First-principles data

InMgLi2 (space group Fm-3m) was studied in r2SCAN + SOC (remark: not checked against measurements), where its square of the Drude plasma energy, (ħω_p)² equals 44.2 eV².
anti-rutile dititanium nitride was studied in RPBE (remark: not checked against measurements), where its square of the intraband plasma energy along the a axis equals 9.20 eV² and its squared Drude plasma frequency (ħω_p)² along c equals 23.8 eV².
LaNi2Si (space group R-3m) was studied in r2SCAN + SOC (remark: not checked against measurements), where its square of the intraband plasma energy along the a axis equals 31.6 eV² and its squared Drude plasma frequency (ħω_p)² along c equals 10.1 eV².
CaAl4 (space group I4/mmm) was studied in RPBE (remark: not checked against measurements), where its square of the intraband plasma energy along the a axis equals 28.6 eV² and its squared Drude plasma frequency (ħω_p)² along c equals 8.41 eV².
Within GGA-PBEsol, Ta2Si (ditantalum silicide) (space group I4/mcm) (remark: not checked against measurements) is found to have a square of the intraband plasma energy along the a axis of 9.80 eV² and a squared Drude plasma frequency (ħω_p)² along c of 15.5 eV².
YIr2Si2 (space group I4/mmm) was studied in RPBE (remark: not checked against measurements), where its square of the intraband plasma energy along the a axis equals 13.7 eV² and its squared Drude plasma frequency (ħω_p)² along c equals 27.9 eV².
Cu2YSi2 (space group I4/mmm) was studied in r2SCAN + SOC (remark: not checked against measurements), where its square of the intraband plasma energy along the a axis equals 25.6 eV² and its squared Drude plasma frequency (ħω_p)² along c equals 25.5 eV².
Within RPBE, CsCl-type GaRu (remark: not checked against measurements) is found to have a square of the Drude plasma energy, (ħω_p)² of 51.9 eV².
Within r2SCAN + SOC, TiNiSi-type RuScSi (remark: not checked against measurements) is found to have a square of the intraband plasma energy along the a axis of 5.29 eV², a ħ²ω_p² (Drude, E ∥ b) of 15.8 eV² and a squared Drude plasma frequency (ħω_p)² along c of 10.3 eV².
Within GGA-PBEsol, CaZn2Al2 (space group I4/mmm) (remark: not checked against measurements) is found to have a square of the intraband plasma energy along the a axis of 41.9 eV² and a squared Drude plasma frequency (ħω_p)² along c of 35.3 eV².
Within RPBE, rock salt zirconium mononitride (remark: not checked against measurements) is found to have a square of the Drude plasma energy, (ħω_p)² of 73.9 eV².
NiMgGe (space group Pnma) was studied in RPBE (remark: not checked against measurements), where its square of the intraband plasma energy along the a axis equals 12.0 eV², its ħ²ω_p² (Drude, E ∥ b) equals 28.5 eV² and its squared Drude plasma frequency (ħω_p)² along c equals 18.1 eV².
Within GGA-PBEsol, AlZr2 (space group I4/mcm) (remark: not checked against measurements) is found to have a square of the intraband plasma energy along the a axis of 10.9 eV² and a squared Drude plasma frequency (ħω_p)² along c of 19.0 eV².
Within GGA-PBEsol, CaCu5-type Cu5La (remark: not checked against measurements) is found to have a square of the intraband plasma energy along the a axis of 16.5 eV² and a squared Drude plasma frequency (ħω_p)² along c of 41.7 eV².
Ni2LuSi2 (space group I4/mmm) was studied in r2SCAN + SOC (remark: not checked against measurements), where its square of the intraband plasma energy along the a axis equals 21.4 eV² and its squared Drude plasma frequency (ħω_p)² along c equals 37.7 eV².
Al (aluminum) was studied in RPBE (remark: not checked against measurements), where its square of the Drude plasma energy, (ħω_p)² equals 153 eV².
cubic Laves phase Be2Cu was studied in RPBE (remark: not checked against measurements), where its square of the Drude plasma energy, (ħω_p)² equals 32.5 eV².
FeB-type hafnium monosilicide was studied in GGA-PBEsol (remark: not checked against measurements), where its square of the intraband plasma energy along the a axis equals 8.44 eV², its ħ²ω_p² (Drude, E ∥ b) equals 8.95 eV² and its squared Drude plasma frequency (ħω_p)² along c equals 8.54 eV².
Within r2SCAN meta-GGA, CaCu2Ge2 (space group I4/mmm) (remark: not checked against measurements) is found to have a square of the intraband plasma energy along the a axis of 29.9 eV² and a squared Drude plasma frequency (ħω_p)² along c of 48.0 eV².
MgCu4In (space group F-43m) was studied in r2SCAN + SOC (remark: not checked against measurements), where its square of the Drude plasma energy, (ħω_p)² equals 47.0 eV².
Within r2SCAN meta-GGA, L12 Rh3Nb (remark: not checked against measurements) is found to have a square of the Drude plasma energy, (ħω_p)² of 33.2 eV².
Within RPBE, L12 lanthanum tristannide (space group Pm-3m) (remark: not checked against measurements; the lattice has imaginary phonons at 295 K in one or more functionals) is found to have a square of the Drude plasma energy, (ħω_p)² of 45.2 eV².
Within r2SCAN + SOC, D022 HfGa3 (space group I4/mmm) (remark: not checked against measurements) is found to have a square of the intraband plasma energy along the a axis of 32.4 eV² and a squared Drude plasma frequency (ħω_p)² along c of 26.5 eV².
Within r2SCAN + SOC, AlAu (space group P2_1/m) (remark: not checked against measurements) is found to have a square of the intraband plasma energy, xx component along the a axis of 24.2 eV², a yy component of the squared Drude plasma energy, along b of 35.2 eV² and a squared Drude plasma frequency in energy units, zz of 60.0 eV².